We ran r2SCAN on HfV2B2 (space group I4/mmm, tetragonal) and found that its bulk elastic modulus is 227 GPa.
We ran r2SCAN on La3Pd4Zn4 (space group Immm, orthorhombic) and found that its bulk elastic modulus is 86 GPa.
We ran r2SCAN on Fe4AlSn (space group F-43m, cubic) and found that its bulk elastic modulus is 123 GPa.
We ran r2SCAN on Y3RuGe2 (space group Pnma) and found that its bulk elastic modulus is 80 GPa.
We ran r2SCAN on TlMgF3 (space group Pm-3m, cubic) and found that its bulk elastic modulus is 80 GPa.
When LiCaSb (space group Pnma, orthorhombic) is calculated with r2SCAN, the bulk elastic modulus is 38 GPa.
We ran r2SCAN+U on Sr2Cu2VF12 (space group P-1, triclinic) and found that its bulk elastic modulus is 56 GPa.
When TaNbO4 (space group C2/m) is calculated with r2SCAN, the bulk elastic modulus is 219 GPa.
When SrSbF5 (space group Pbcm, orthorhombic) is calculated with r2SCAN+rVV10, the bulk elastic modulus is 46 GPa.
Experiment gives CuMoO4 (α, P-1) a bulk modulus of 67 GPa (second-order Birch-Murnaghan fit, B' fixed at 4, high-pressure powder XRD). We ran r2SCAN+U on γ-CuMoO4 (space group P-1, triclinic) and found that its bulk elastic modulus is 96 GPa.
When ordered Zr0.8Ti0.2N (space group I4/m, tetragonal) is calculated with r2SCAN, the bulk elastic modulus is 263 GPa.
When Sr3ZnAs2O9 (space group P-3m1, trigonal) is calculated with r2SCAN, the bulk elastic modulus is 152 GPa.
We ran r2SCAN on Cr5Ga (space group P-3m1, trigonal) and found that its bulk elastic modulus is 108 GPa.
We ran r2SCAN on Sc3MnNi8 (space group R3m, rhombohedral) and found that its bulk elastic modulus is 158 GPa.
When CsBeScSe3 (space group Cmcm, orthorhombic) is calculated with r2SCAN, the bulk elastic modulus is 32 GPa.
When ScV2O6 (space group Cm, monoclinic) is calculated with r2SCAN+U, the bulk elastic modulus is 47 GPa.
We ran r2SCAN+rVV10 on CoSn3 (space group Cmce, orthorhombic) and found that its bulk elastic modulus is 68 GPa.
We ran r2SCAN on K5AgI4 (space group I4/mmm) and found that its bulk elastic modulus is 12 GPa.
When Cu2InGaTe4 (space group I-4, tetragonal) is calculated with r2SCAN+rVV10, the bulk elastic modulus is 55 GPa.
We ran r2SCAN on RbCuMnSe2 (space group I-4m2, tetragonal) and found that its bulk elastic modulus is 33 GPa.
We ran r2SCAN on TiSnO4 (space group Cmmm) and found that its bulk elastic modulus is 221 GPa.
When CuNbO3F (space group P-1, triclinic) is calculated with r2SCAN, the bulk elastic modulus is 108 GPa.
We ran r2SCAN on Sc5Bi3 (space group Pnma) and found that its bulk elastic modulus is 69 GPa.
We ran r2SCAN on Li3BP2O8 (space group P-1) and found that its bulk elastic modulus is 71 GPa.